First-principles data

SrPdIn (P-62m, #189), (10-10) slab, 6.5 Å film; HSE06 hybrid DFT (remark: doubtful); density of states within about 0.2 eV of the Fermi level 0.335 states/eV per atom
Hf5TaFe4 (P4/mmm, #123); DFT (PBEsol); density of states within about 0.2 eV of the Fermi level 0.580 states/eV per atom; shear modulus (Hill average) 77.81 GPa; Young's modulus (Hill average) 203.8 GPa; elastic constant C11 324.9 GPa; elastic constant C12 102.8 GPa; elastic constant C13 118.7 GPa
MgTi5N6 (C2/m), (010) surface, 4.5 Å film; HSE12s (remark: doubtful); density of states within about 0.2 eV of the Fermi level 0.223 states/eV per atom
AgCu8 (R-3), (0001) surface, 12.5 Å film; DFT (PBEsol) (remark: doubtful); density of states within about 0.2 eV of the Fermi level 0.346 states/eV per atom
YRuZn2 (I4/mmm, #139), (100) slab, 6.0 Å film; r2SCAN meta-GGA; density of states within about 0.2 eV of the Fermi level 0.923 states/eV per atom
FeCoNi (Pnma, #62), (001) slab, 14.9 Å film; optPBE-vdW; density of states within about 0.2 eV of the Fermi level 1.024 states/eV per atom; spin polarisation near the Fermi level -65.23 %; largest spin moment on one atom 2.889 μB
Ti2CoIn (C2/m, #12), (100) slab, 6.2 Å film; HSE06 hybrid DFT; density of states within about 0.2 eV of the Fermi level 0.419 states/eV per atom
Ba6Au2Al (Fmmm, #69), (100) slab, 8.5 Å film; r²SCAN+SOC; density of states within about 0.2 eV of the Fermi level 0.962 states/eV per atom
HfGaAl (P4/nmm, #129); DFT-LDA; density of states within about 0.2 eV of the Fermi level 0.372 states/eV per atom; shear modulus (Hill average) 55.42 GPa; Young's modulus (Hill average) 145.0 GPa; elastic constant C11 199.8 GPa; elastic constant C12 128.2 GPa; elastic constant C13 56.51 GPa
W5Ag2 (C2/m, #12), (110) slab, 4.4 Å film; HSE06 hybrid DFT; density of states within about 0.2 eV of the Fermi level 0.721 states/eV per atom
Hf2CSi (P6_3/mmc, #194); HSE06 hybrid DFT; density of states within about 0.2 eV of the Fermi level 0.268 states/eV per atom
WO2 (Fm-3m, #225), (110) slab, 13.8 Å film; r2SCAN meta-GGA; density of states within about 0.2 eV of the Fermi level 0.661 states/eV per atom
NbW (Amm2, #38), (110) slab, 7.8 Å film; DFT (PBEsol); density of states within about 0.2 eV of the Fermi level 0.924 states/eV per atom
Mg2Pt4Pd2B (I4/mmm, #139), (101) slab, 4.6 Å film; r²SCAN+rVV10; density of states within about 0.2 eV of the Fermi level 0.661 states/eV per atom
Hf5Fe4Cu (P4/mmm, #123), (110) slab, 8.7 Å film; DFT (PBEsol); density of states within about 0.2 eV of the Fermi level 0.861 states/eV per atom; largest spin moment on one atom 0.878 μB
ZrSbSe (Immm, #71), (100) slab, 5.6 Å film; r2SCAN meta-GGA (remark: doubtful); density of states within about 0.2 eV of the Fermi level 0.512 states/eV per atom